DFT results

Ca3NiCu2 (Pnma); r2SCAN; formation energy per atom -0.08 eV/atom
Sr2EuReO6 (P21/c); r2SCAN; formation energy per atom -2.74 eV/atom
NiZn$_2$In (No. 63); r2SCAN; formation energy per atom -0.10 eV/atom
Hf3Nb2B6 (Cmmm); r2SCAN; formation energy per atom -0.89 eV/atom
HfTaAu (No. 129); r2SCAN; formation energy per atom -0.36 eV/atom
Rh4Zn3Sn (P4/mmm); r2SCAN; formation energy per atom -0.53 eV/atom
Pd8In2As (Immm); r2SCAN; formation energy per atom -0.45 eV/atom
La$_{11}$Pd$_4$Ge$_6$ (No. 12); r2SCAN; formation energy per atom -0.90 eV/atom
Tl$_2$BeSnS$_4$ (No. 82); r2SCAN+rVV10; formation energy per atom -0.62 eV/atom
KHf2(PO4)3 (R-3c); r2SCAN; formation energy per atom -3.00 eV/atom
La$_3$IrSn$_2$ (No. 62); r2SCAN; formation energy per atom -0.91 eV/atom
RhZn$_5$ (No. 65); r2SCAN; formation energy per atom -0.25 eV/atom